Task: estimate the HSE06 ΔSCF on r2SCAN+rVV10 geometries result for a surface Hf atom (bonded to 4 O, and to O of the adsorbate; 0.7 Å below the adsorbate-free surface's top heavy atom) beside intact adsorbed AlMe2(OiPr) on bare, unpassivated (001) surface of the monoclinic polymorph of HfO2 (coverage = 0.95/nm2) (remark: its lab check passed, but had no case like this; the surface is metastable, as it has a lower form; at best metastable, as a reacted form is lower; a bond of the surface opens; less sure for a transition metal in a compound).
Answer: XPS chemical shift of Hf 4f7/2 from the substrate component 0.03 eV

Q: What does PBEsol on r2SCAN geometries give for Mg interstitial in a-Ru80P20 (optimized from starting points in the largest free-volume pockets, avg. over sites) (remark: the same calculation in r2SCAN missed its lab check; a learned potential made the glass; other atoms move most in some hops; some hops end in hardly any well; single hops understate the barrier to diffusion)?
A: The migration barrier of the lowest-energy single hop, relative to its starting site is 1.43 eV.

Task: estimate the HSE06 result for the Ti–La complex (Ti_Hf–La_Zr) in HZO in Pc (polar orthorhombic phase, Hf and Zr in alternate (001) planes, charge 0, spin 1/2, about C1 symmetry, nucleus: La with 8 O at 2.31 to 2.82 Å, part of the defect, 4.44 Å from the atom with the most spin) (remark: a lower, rearranged state exists; the isotropic part lacks core polarization).
Answer: ¹³⁹La A-tensor principal component (smallest in magnitude) 38.6 MHz, middle eigenvalue of the ¹³⁹La hyperfine interaction tensor (ordered by absolute value) 39.0 MHz and largest-magnitude principal value of the HFC tensor A(¹³⁹La) 118 MHz

Task: estimate the LAK on r2SCAN geometries result for an O atom (bonded to 2 In and 1 Ga; 2.63 Å from the defect) at an O vacancy holding two H (charge 0; as two H on metals; the missing O was bonded to 3 In and 1 Zn; nearest metals In at 2.2 Å, Zn at 2.2 Å, In at 2.3 Å, In at 2.5 Å and Ga at 3.2 Å) in amorphous In-Ga-Zn oxide (In:Ga:Zn = 4:1:1) (remark: such values missed their lab check; a learned potential made the glass).
Answer: nuclear quadrupole coupling constant C_Q of ¹⁷O 2.77 MHz

Task: estimate the r²SCAN result for an O atom (bonded to 1 Ga and 3 Zn; 2.74 Å from the defect) at an O vacancy with one H 2.9 Å away (charge -1; as H on metal; the missing O was bonded to 1 Ga and 2 Zn; the metals nearest to the vacant site are Ga at 1.5 Å, Zn at 1.7 Å, Zn at 1.8 Å, Zn at 2.7 Å and Ga at 3.3 Å) in amorphous oxide with a metal composition of In:Ga:Zn = 1:3:6 (remark: such values missed their lab check; a learned potential made the glass; metals trap two of the electrons, and in HSE06 such forms are almost never as stable as charge +1).
Answer: nuclear quadrupole coupling constant C_Q of ¹⁷O 2.26 MHz and η (EFG) 0.77

Task: estimate the binary-encounter-Bethe (BEB) theory on G0W0 levels//ωB97X-D3(BJ) result for gaseous Ru(CO)2(tBu-dad) (name: dicarbonyl(1,4-di-tert-butyl-1,4-diazabutadiene)ruthenium) (remark: not checked against measurements; a ground state's spin is unsure).
Answer: kiz (Maxwellian, Te = 2 eV) 2e-15 m³/s, kiz (Maxwellian, Te = 3 eV) 1.2e-14 m³/s, kiz (Maxwellian, Te = 5 eV) 6.6e-14 m³/s and kiz (Maxwellian, Te = 10 eV) 3.2e-13 m³/s

Task: estimate the r²SCAN result for a Zn atom (bonded to 4 O at 1.89 to 2.03 Å) in amorphous gallium zinc oxide with an atomic Ga:Zn ratio of 1:1 (non-defective cell, melt-quench realization 3) (remark: such values missed their lab check; a learned potential made the glass; the sign means little, as η is near 1).
Answer: C_Q (e²qQ/h) of ⁶⁷Zn -17.8 MHz and η (EFG) 0.98

Task: estimate the CCSD(T)//ωB97X-D3(BJ) result for the gas-phase protolysis SiClI2CH3 + HI → SiClI3 + CH4.
Answer: enthalpy of reaction at 298 K -55.5 kJ/mol